DFT results

Crystal & Space group & Theory & Formation energy [eV per atom] \\
\hline
Y12MgCo5 & Immm & DFT-r2SCAN & -0.07 \\
FeCo$_3$Ni$_3$ & R3m & DFT-r2SCAN & 0.01 \\
ordered Hf$_{0.75}$Zr$_{0.25}$O$_2$ & I-42m & DFT-r2SCAN & -3.74 \\
Sr2CuF6 & Cmce & r²SCAN+U & -3.47 \\